DFT results

We ran HSE06 with spin-orbit coupling where it matters, over all directions on CdAl$_{2}$O$_{4}$ (R$\bar{3}$m, no. 166) and found that its conduction-band effective mass is 0.33 m0. We ran r²SCAN on NaW$_{2}$O$_{5}$(AsO$_{4}$) (P2$_{1}$2$_{1}$2$_{1}$, no. 19) and found that its B$_{0}$ is 49 GPa. We ran r²SCAN+rVV10 on LiSbO$_{3}$ (Pnna, no. 52) and found that its modulus of elasticity in shear is 72 GPa and its elastic modulus is 180 GPa. We ran r²SCAN+U on FeGa(AsO4)2 (I-4) and found that its calculated direct gap E$_{g}$^dir is 3.55 eV and its calculated electronic band gap E$_{g}$ with SOC included is 3.54 eV. We ran r²SCAN on Mg2Zn (I4/mcm) and found that its modulus of elasticity in shear is 15 GPa and its elastic modulus is 42 GPa. When Sr$_{7}$Zr(BO$_{3}$)$_{6}$ (R$\bar{3}$, no. 148) is calculated with r²SCAN, the net magnetization is 0.00 μB per atom. When the (001) surface of TlCaPb2SnV3O12 (P-1) is calculated with r²SCAN, the surface energy per unit area is 0.23 J/m². We ran GGA-PBEsol on Fe3Co3B2Sb (P42/mcm) and found that its B$_{0}$ is 152 GPa. We ran r²SCAN+U+rVV10 on a (100)-oriented surface of Cu$_{2}$Ti$_{5}$O$_{12}$ (P2$_{1}$/c, no. 14) and found that its surface energy per unit area is 0.79 J/m². When K$_{2}$C$_{2}$O$_{4}$·H$_{2}$O (C2/c, no. 15) is calculated with r²SCAN+rVV10, the modulus of elasticity in shear is 12 GPa and the elastic modulus is 33 GPa. We ran r²SCAN on the neutral point defect V$_{Ag}$ in Li$_{3}$Ag$_{5}$Cd$_{8}$In$_{8}$S$_{24}$ (P2, no. 3) and found that its change in total cell magnetization due to one vacancy is 0.00 Bohr magnetons. When the point defect He$_{i}$ in Pb(CO$_{3}$)$_{2}$ (I$\bar{4}$2d, no. 122) is calculated with r²SCAN, the interstitial helium binding energy is -0.03 eV, the ΔV$_{rel}$(He_i) is 5.6 Å^3 and the change in total cell magnetisation on addition of one helium atom is 0.00 Bohr magnetons. We ran r²SCAN+rVV10 on the (101) surface of AgAlS2 (P-4m2) and found that its surface energy per unit area is 0.73 J/m². We ran r²SCAN on a (103)-oriented surface of ordered Sn$_{0.25}$Ge$_{0.75}$ (P$\bar{4}$m2, no. 115) and found that its surface energy per unit area is 0.87 J/m². When CaLaLuHfO$_{6}$ (Pc, no. 7) is calculated with r²SCAN, the net magnetization is 0.00 μB per atom. When Ti$_{31}$N$_{38}$ (P$\bar{4}$m2, no. 115) is calculated with r²SCAN, the B$_{0}$ is 100 GPa.